We ran r²SCAN on W2ZnCuO8 (space group P1) and found that its n-type DOS effective mass is 15 m_e, its conduction band effective density of states N_c at 300 K is 1.4e+21 cm^-3, its E(next same-spin CB) − E(lowest CB) is 1.51 eV, its effective mass of holes is 11 m_e, its m*_DOS,h is 7.4 m_e and its valence band effective density of states N_v at 300 K is 5.1e+20 cm^-3.